Simulation summary

Within SevenNet-l3i5 (machine-learned potential), hexagonal ZrOsGa [P-62m] (remark: without LO-TO splitting) is found to have a top zone-centre optical mode of 252 cm^-1. Within PET-MAD-S 1.6 (machine-learned potential), tetragonal CdZrZn2 [P4/mmm] (remark: doubtful: it relaxed to a cell whose proportions differ from the given one's by over 8%; without LO-TO splitting) is found to have a top zone-centre optical mode of 193 cm^-1. FeB-type hafnium monosilicide (+3.38% shear strain between [010] and [100]) was studied in DFT-r2SCAN, where its mean nearest-neighbour (NN) spacing equals 2.547 Å, its shortest Si nearest-neighbour distance equals 2.436 Å and its distance from silicon to the furthest atom in its first coordination sphere equals 2.877 Å. Within DFT-r2SCAN, trigonal TiSi3C4 [P3m1] (+1.6% uniaxial strain along [1-100]) is found to have a strain energy per atom of 3.394 meV per atom and a uniaxial stress σ (positive in tension) of 6.271 GPa.